Computed values

[r2SCAN+SOC] Co5Ga4Ge in P4/mmm: net spin magnetization = 0.11 T